Computed values

At the PBE0-D3(BJ)/SMD//B3LYP-D4 level, the aqueous cleavage of the Si-N bond of Si(OH)3-NH2 (a cluster model of silicon nitride) by OH⁻ (1 further explicit water, etchant at 1 mol/L, associative path) (remark: this method missed its lab check; with so few waters the separated reactants lie too high, so the etchant seems too reactive; ωB97M-V's Si-N barriers are far below those from measured etch rates) shows an activation free energy at 25 °C (largest rise from the reactants or any earlier minimum) of 52.8 kJ mol⁻¹ and a base-10 logarithm of the per-bond Eyring rate in s⁻¹ at 25 °C and an etchant concentration of 1 mol L⁻¹ of 3.5.
At the LC-ωPBE-D3(BJ)/SMD//B3LYP-D4 level, the aqueous cleavage of the Si-O bond of Si(CH3)(OH)2-OSiH3 (a cluster model of a low-k organosilicate) by water (helped by H2PO4⁻) (associative pathway, 3 additional explicit waters, etchant concentration 1 mol/L) (remark: this method missed its lab check) shows an activation free energy at 25 °C (largest rise from the reactants or any earlier minimum) of 78.5 kJ mol⁻¹ and a base-10 logarithm of the per-bond Eyring rate in s⁻¹ at 25 °C and an etchant concentration of 1 mol L⁻¹ of -1.0.
According to PBE0-D3(BJ)/SMD//B3LYP-D4, the aqueous oxidation of the Si-H bond of Si(OH)2F-H by H2O2 (3 further explicit waters, etchant at 1 mol/L, multistep oxidation) (remark: this method missed its lab check) has an activation free energy at 25 °C (largest rise from the reactants or any earlier minimum) of 90.2 kJ mol⁻¹ and a base-10 logarithm of the per-bond Eyring rate in s⁻¹ at 25 °C and an etchant concentration of 1 mol L⁻¹ of -3.0.
According to ωB97M-V/C-PCM//B3LYP-D4, the aqueous cleavage of the Ti-O bond of Ti(OH)2F-OTi(OH)3 (a cluster model of TiO2) by acid hydrolysis with H3O⁺ (3 further explicit waters, etchant at 1 mol/L, hydrolysis) (remark: this method missed its lab check; the metal has fewer neighbors than in many solids, so may react far more easily than its film; the metal may hold too few waters; ωB97M-V's barriers on metals are below measured ones; forms with a further bridge, which can be much lower, were left out) has an activation free energy at 25 °C (largest rise from the reactants or any earlier minimum) of 31.6 kJ mol⁻¹ and a base-10 logarithm of the per-bond Eyring rate in s⁻¹ at 25 °C and an etchant concentration of 1 mol L⁻¹ of 7.3.
At the ωB97M-V/SMD//B3LYP-D4 level, the aqueous oxidation of the Si-Si bond of SiH2-SiH2 in the ring SiH2(SiH2)5 (a cluster model of amorphous silicon) by HO2⁻ (3 extra explicit H2O, [etchant] = 1 M, multistep oxidation pathway) (remark: this method missed its lab check) shows an activation free energy at 25 °C (largest rise from the reactants or any earlier minimum) of 48.1 kJ mol⁻¹, a base-10 logarithm of the per-bond Eyring rate in s⁻¹ at 25 °C and an etchant concentration of 1 mol L⁻¹ of 4.4 and a log_10 of the per-bond second-order Eyring rate constant (M⁻¹ s⁻¹) at 25 °C in the dilute limit of 4.4.
At the r²SCAN-D4/SMD//B3LYP-D4 level, Si–H bond cleavage by aqueous NH<sub>3</sub> in Si(OSiH<sub>3</sub>)<sub>3</sub>-H (a cluster model of the native oxide on Si) (associative pathway, 3 additional explicit waters, etchant concentration 1 mol/L) (remark: this method missed its lab check) shows an activation free energy at 25 °C (largest rise from the reactants or any earlier minimum) of 110.3 kJ mol⁻¹ and a base-10 logarithm of the per-bond Eyring rate in s⁻¹ at 25 °C and an etchant concentration of 1 mol L⁻¹ of -6.5.
At the ωB97M-V/C-PCM//B3LYP-D4 level, the H<sub>3</sub>O⁺-assisted cleavage of the Si–N bond of Si(NHSiH<sub>3</sub>)F<sub>2</sub>-NHSiH<sub>3</sub> (a Si3N4 model cluster) by HF in water (3 more waters included explicitly, 1 mol dm⁻³ etchant with its components already associated, proceeds associatively) (remark: this method missed its lab check; ωB97M-V's Si-N barriers are far below those from measured etch rates) shows an activation free energy at 25 °C (largest rise from the reactants or any earlier minimum) of 59.0 kJ mol⁻¹ and a log10 of the pseudo-first-order Eyring rate constant per bond in s⁻¹ at 25 °C and 1 mol/L preassociated etchant of 2.5.
According to ωB97M-V/C-PCM//B3LYP-D4, the aqueous cleavage of the Si-N bond of Si(NH2)3-NH2 (a cluster model of silicon nitride) by H3PO4 (3 further explicit waters, etchant at 1 mol/L, an alternative to the lowest path found, associative path) (remark: this method missed its lab check; ωB97M-V's Si-N barriers are far below those from measured etch rates) has an activation free energy at 25 °C (largest rise from the reactants or any earlier minimum) of 42.1 kJ mol⁻¹.
At the ωB97M-V/C-PCM//B3LYP-D4 level, the attack of HF<sub>2</sub>⁻, accompanied by NH<sub>4</sub>⁺, that cleaves the Si–O bond of SiF<sub>3</sub>-OSiH<sub>3</sub> (a molecular model of SiO<sub>2</sub>) in water (3 extra explicit H2O, [preassociated etchant] = 1 M, associative alternative to the lowest-energy path found) (remark: this method missed its lab check) shows an activation free energy at 25 °C (largest rise from the reactants or any earlier minimum) of 29.3 kJ mol⁻¹.
At the ωB97M-V/C-PCM//B3LYP-D4 level, the aqueous cleavage of the Ti-N bond of Ti(OH)3-NH2 (a cluster model of the oxidised surface of a nitride of Ti) by HCl (3 further explicit waters, etchant at 1 mol/L, its parts already together, a path on which the metal first binds the new group) (remark: this method missed its lab check; a lower path may exist; the metal has fewer neighbors than in many solids, so may react far more easily than its film; the metal may hold too few waters; ωB97M-V's barriers on metals are below measured ones) shows an activation free energy at 25 °C (largest rise from the reactants or any earlier minimum) of 113.2 kJ mol⁻¹ and a log10 of the pseudo-first-order Eyring rate constant per bond in s⁻¹ at 25 °C and 1 mol/L preassociated etchant of -7.0.
At the r²SCAN-D4/SMD//B3LYP-D4 level, F⁻-mediated splitting of Si(NH<sub>2</sub>)<sub>3</sub>-NHCH<sub>3</sub> (SiCN model cluster) at its Si–N bond under aqueous conditions (associative pathway, 3 additional explicit waters, etchant concentration 1 mol/L) (remark: this method missed its lab check; ωB97M-V's Si-N barriers are far below those from measured etch rates) shows an activation free energy at 25 °C (largest rise from the reactants or any earlier minimum) of 66.3 kJ mol⁻¹ and a base-10 logarithm of the per-bond Eyring rate in s⁻¹ at 25 °C and an etchant concentration of 1 mol L⁻¹ of 1.2.
At the PBE0-D3(BJ)/SMD//B3LYP-D4 level, the aqueous cleavage of the Si-N bond of Si(NHSiH3)2F-NHSiH3 (a cluster model of silicon nitride) by HF (3 further explicit waters, etchant at 1 mol/L, associative path) (remark: this method missed its lab check; ωB97M-V's Si-N barriers are far below those from measured etch rates) shows an activation free energy at 25 °C (largest rise from the reactants or any earlier minimum) of 51.3 kJ mol⁻¹ and a base-10 logarithm of the per-bond Eyring rate in s⁻¹ at 25 °C and an etchant concentration of 1 mol L⁻¹ of 3.8.